{"formula": "Ca2Pd4Ga3Sb", "sg": "P-4m2", "case": "neutral Ca vacancy, 30-atom cell, from the pure elements", "xc": "DFT (r2SCAN)", "defect formation energy [eV]": 3.27}